We ran r2SCAN on Ac3Cu4Si4 in I4/mmm and found that its formation energy is -0.49 eV per atom.